Computed values

With HSE06+D3, we obtain for Sc2GaAlS6 [R3m] an atomic volume of 20.4 A^3/atom.

With r2SCAN meta-GGA, we obtain for Cs2Ba4CuZn4Ge4Si25 [P1] a mean E_vac for a set of vacancies of 2.02 eV.